LaYMn2Os2P4 in C222
functional: HSE03
lowest optical phonon at the zone centre (negative if imaginary): 91.36 cm⁻¹